{"compound": "O_i in amorphous InGaZnO4 with a low mass density of 5.53 g/cm³", "system": "where the defect of charge 0 is a peroxide species, first O coordinated to Ga at 1.87 Å and Zn at 1.95 Å, second to Zn at 1.96 and 2.19 Å", "method": "HSE", "remark": "a learned potential made the glass; not checked against measurements, and a related check on crystals missed; a single hole may be bound too weakly; one site in one model; includes a lasting rearrangement of the glass", "acceptor level (0/−) below E_c [eV]": 1.52, "acceptor ionization energy (0/−) [eV]": 1.09}